{"compound": "β-H2CdO2", "system": "-2.4% isotropic strain within the (0001) plane", "method": "PBE+D3(BJ)", "remark": "doubtful", "shortest center-to-vertex distance in the H coordination polyhedron [Å]": 0.983, "longest H–neighbour distance in the first coordination sphere [Å]": 0.983}